DFT results

Crystal  System  Method  Si-H Wiberg bond order (bond to the leaving group)  Intrinsic atomic orbital charge on the central Si [e]  Intrinsic atomic orbital charge on the leaving H [e]
second transition state in the aqueous cleavage of the Si-H bond of SiH(GeH3)(OH)-H (a cluster model of SiGe) by HF2⁻  3 further explicit waters, etchant at 1 mol/L, associative path; at this point: Si-H breaks and H transfer  ωB97M-V/SMD//B3LYP-D4  0.37  1.18  -0.31